{"formula": "TiMo3Ga2C2", "sg": "P3m1", "case": "neutral Ga-on-Mo antisite (site 3 of 3), 32-atom cell", "xc": "DFT-LDA", "DOS within ~0.4 eV of EF [states/eV per atom]": 0.496}
{"formula": "TiPt2Ga", "sg": "Pmmn", "case": "neutral Ga-on-Ti antisite, 32-atom cell", "xc": "HISS", "DOS within ~0.4 eV of EF [states/eV per atom]": 0.354}